- Ir$_{3}$Ti$_{4}$W (I4/mmm), (116) surface plane: DFT (r2SCAN) surface energy 2.62 J/m²
- Ag$_{2}$CdGeSe$_{2}$Te$_{2}$ (C2): DFT (r2SCAN) formation energy -0.28 eV per atom